Simulation summary

[DFT (PBEsol)] Sr2MnFeO6 (P4/mmm), +2.25% [110]/[001] shear strain: mean nearest-neighbour (NN) spacing = 2.048 Å, shortest bond length from Mn to its first coordination sphere = 1.897 Å, largest Mn–ligand distance in the first coordination shell = 1.906 Å
[DFT (PBEsol)] PbGeSiN4 (I212121), on the lattice of SnGeSiN4: mean nearest-neighbour (NN) spacing = 1.803 Å, average distance from the Pb site to its 4 nearest neighbors = 2.111 Å
[DFT (PBEsol)] InCrV2O8 (C2/m), -3% biaxial strain parallel to (001), zero out-of-plane strain: mean nearest-neighbour (NN) spacing = 1.754 Å, shortest bond length from V to its first coordination sphere = 1.664 Å, largest V–ligand distance in the first coordination shell = 1.760 Å
[DFT (PBE)] BeCo2O3 (Imm2), -3% biaxial strain in the (001) plane, other dimensions held: mean nearest-neighbour (NN) spacing = 1.709 Å, shortest bond length from O to its first coordination sphere = 1.611 Å, largest O–ligand distance in the first coordination shell = 1.663 Å
[DFT (PBEsol)] Ca2Mg2HfScGe4 (Amm2), +1.6% biaxial strain parallel to (001), zero out-of-plane strain: mean nearest-neighbour (NN) spacing = 2.738 Å, shortest bond length from Ge to its first coordination sphere = 2.469 Å, largest Ge–ligand distance in the first coordination shell = 3.071 Å
[DFT (PBEsol)] TiSn3S8 (R-3m), +3% uniaxial strain along [11-20], other dimensions held: mean nearest-neighbour (NN) spacing = 2.500 Å, shortest bond length from Ti to its first coordination sphere = 2.444 Å, largest Ti–ligand distance in the first coordination shell = 2.456 Å
[DFT (PBEsol)] Sc3GaO6 (R3), at the lattice parameters of In3GaO6: mean nearest-neighbour (NN) spacing = 2.058 Å, average distance from the Sc site to its 6 nearest neighbors = 2.167 Å
[DFT (PBE)] ScSbO4 (Cmmm), +3.6% [001]/[010] shear strain: mean nearest-neighbour (NN) spacing = 2.015 Å, shortest bond length from O to its first coordination sphere = 1.976 Å, largest O–ligand distance in the first coordination shell = 2.181 Å